Simulation summary

r2SCAN gives an O atom (bonded to 1 In and 2 Ga at 1.90 to 2.17 Å) in InGaZnO₄ quenched into the amorphous state at 270 K ps⁻¹ (defect-free quenched configuration #5) (remark: such values missed their lab check; a learned potential made the glass) a ¹⁷O quadrupolar coupling constant C_Q of 3.56 MHz and an asymmetry parameter of the nuclear quadrupole interaction of 0.69.